Compound  Space group  Method  Remark  Enthalpy of mixing ΔH_mix from the F-43m end members MgSe and BeSe [meV per atom]
MgBeSe₂  P-4m2  PBEsol  doubtful: the cell and its end members may not have kept one structure  71.24